1. SrCaO2 [P-3m1], 3 + 3 superlattice: MACE-MPA-0+D3(BJ) (machine-learned potential) formation energy -3.09 eV per atom